DFT results

1. tetragonal Ti₃Pd₄ (I4/mmm, No. 139), (101) surface plane, 9.6 Å thick: DFT (r2SCAN) γ_surf 2.01 J/m2
2. tetragonal PtPd₆Au (P4/mmm, No. 123), neutral Pd monovacancy (next to 4 Au and 8 Pd), 32-atom cell, chemical potentials of the pure elements: hybrid DFT (HSE06) (remark: doubtful: it includes the strain energy of another functional's geometry) defect formation energy 0.95 eV
3. tetragonal MnCoNi₂ (I4/mmm, No. 139), (100) surface plane, 5.2 Å thick: DFT (PBEsol) mean density of states in a window of roughly ±0.2 eV centred on EF 1.357 states/eV per atom, spin polarization near EF -23.15 %, maximum spin magnetic moment on a single atom 3.640 μB
4. Rh2NiSn (Fm-3m), (110) surface, 4.3 Å film: DFT (PBEsol) γ_surf 1.70 J/m2
5. trigonal TlMnSbI₆ (P312, No. 149), (11-20) surface plane, 15.0 Å thick: hybrid DFT (HSE06) γ_surf 0.08 J/m2
6. Au3Ga2Al (Pmmn): DFT (r2SCAN) cell parameter a 3.740 Å, b 10.60 Å, c 5.240 Å, mass per unit volume 12.11 g/cm3, avg. NN distance rNN 2.576 Å, shortest nearest-neighbor distance 2.553 Å
7. TaNb9C5 (P3m1), B substituting for C (site 2 of 5), 6.67% B: r²SCAN+SOC mean density of states in a window of roughly ±0.4 eV centred on EF 0.428 states/eV per atom
8. monoclinic Pb₅Cd₂Se₂Te₅ (Cm, No. 8), Sb-for-Te substitution (site 4 of 5), 1-in-15 replacement: AK13 (remark: doubtful: the moment doesn't fit the electron count, so bands are partly filled on this k-mesh) computed maximum gap around the Fermi energy 0.680 eV, computed HOMO-LUMO energy gap ΔEHL 0.000 eV
9. orthorhombic Pt₅AgZn₆ (Cmmm, No. 65): DFT (PBEsol) (remark: without LO-TO splitting) highest phonon wavenumber at q = 0 (without LO–TO splitting) 214 cm⁻¹
10. MgCuVO4 (Cmcm), Cl substituting for O (4-fold site), 1 in 16: WC M_tot per cell 1 μB, maximum spin magnetic moment on a single atom 0.847 μB
11. rhombohedral FeCo₄Ga₃ (R-3m, No. 166), neutral Fe monovacancy, 32-atom simulation cell: DFT (r2SCAN) (remark: doubtful) mean density of states in a window of roughly ±0.4 eV centred on EF 0.530 states/eV per atom, spin polarization near EF -9.28 %, M_tot per cell 19.05 μB, maximum spin magnetic moment on a single atom 3.036 μB
12. tetragonal Y₄RuPt₃ (P4/mmm, No. 123), (110) surface plane, 9.7 Å thick: DFT (r2SCAN) γ_surf 1.29 J/m2
13. rhombohedral La₆IrCo (R-3, No. 148), (10-10) surface plane, 5.9 Å thick: optPBE-vdW workfunction 2.83 eV
14. monoclinic ScIn₃Ga₂Al₄N₁₀ (C2, No. 5): DFT (r2SCAN) (remark: doubtful) orientationally averaged effective hole mass (harmonic average) 1.929 mₑ
15. tetragonal Mg₂AgGaSe₄ (I-42m, No. 121): DFT (r2SCAN) optical absorption threshold at 10 per micron 2.987 eV, spectral reflectance at 589 nm 21.18 %, index of refraction n for 589 nm light 2.702, imaginary part of the refractive index at 589 nm 0.085, index of refraction n for 193 nm light 2.487, imaginary part of the refractive index at 193 nm 1.623
16. KTl, film, in (11-20) orientation,, approx. thickness 11 Å, Ga instead of the outermost Tl: DFT (r2SCAN) workfunction 2.43 eV